First-principles data

Q: What does DFT (r2SCAN) give for rhombohedral V₃CrNa₃Se₈ [R3̄m, no. 166]?
A: The μ_0M_s is 0.29 T and the spin polarization at the Fermi level is 99 %.

Task: estimate the r2SCAN+rVV10 result for SnNbCl6 [C2/m].
Answer: μ_0M_s 0.054 T

Q: What does r2SCAN+U give for rhombohedral FeZnGd₂O₆ [R3̄, no. 148]?
A: The μ_0M_s is 1.85 T and the spin polarization at the Fermi level is 100 %.

Q: What does DFT (r2SCAN) give for monoclinic RhPbLi₄O₆ [C2, no. 5]?
A: The μ_0M_s is 0.096 T.

Task: estimate the DFT (r2SCAN) result for tetragonal In₄La₃Ca [P4/mmm, no. 123].
Answer: μ_0M_s 0.022 T and spin polarization at the Fermi level -4 %

Q: What does r2SCAN+U give for Tl5Ce2F12 [C2/m]?
A: The μ_0M_s is 0.031 T and the spin polarization at the Fermi level is 100 %.

Q: What does r2SCAN+rVV10 give for rhombohedral Ce₃NaRb₄Se₈ [R3̄m, no. 166]?
A: The μ_0M_s is 0.023 T and the spin polarization at the Fermi level is 100 %.

In the lab, EuSe (phase not stated) shows a saturation magnetisation of 1.32 T (4.2 K).
Q: What does r2SCAN+rVV10 give for EuSe [Pm-3m]?
A: The μ_0M_s is 1.60 T and the spin polarization at the Fermi level is 100 %.